Q: What does r²SCAN+rVV10 give for an Al atom (in CH3AlCl; bonded to Cl and C, and to O and 2 Ir of the surface) of reacted AlMe2Cl (split into CH3AlCl (on Ir and O) and CH3 (on O)) on Ir(111), with a quarter layer of O in fcc hollows (2×2) (coverage 0.98 per nm²) (remark: other products may be lower)?
A: The d(Al–Cl) is 2.11 Å, the d(Al–C) is 2.17 Å, the length of the Al-O bond to the substrate is 1.78 Å, the distance from Al to the nearest surface Ir atom is 2.45 Å, the longest Al–Ir bond length to the surface is 2.62 Å and the vertical offset Δz from the highest non-H atom of the pre-adsorption surface is 0.9 Å.

Task: estimate the r²SCAN+rVV10 result for an Al atom (in AlCl; bonded to Cl, and to 4 W of the surface) of reacted AlCl3 (split into AlCl (on W) and 2 × Cl (on W)) on bare W(110) (coverage 0.88 per nm²) (remark: other products may be lower).
Answer: d(Al–Cl) 2.10 Å, distance from Al to the nearest surface W atom 2.57 Å, longest Al–W bond length to the surface 2.99 Å and vertical offset Δz from the highest non-H atom of the pre-adsorption surface 2.0 Å

Task: estimate the r²SCAN+rVV10 result for an Al atom (in AlCl; bonded to Cl, and to 2 O and Si of the surface) of reacted AlCl (turned into AlClHO (with OH from the slab, on O and Si)) on hydroxylated α-cristobalite SiO2(101) (single silanols, 4.9 OH/nm²) (coverage = 0.61/nm2) (remark: other products may be lower).
Answer: d(Al–Cl) 2.12 Å, distance from Al to the nearest surface O atom 1.73 Å, longest Al–O bond length to the surface 1.99 Å, length of the Al-Si bond to the substrate 2.49 Å and vertical offset Δz from the highest non-H atom of the pre-adsorption surface 0.4 Å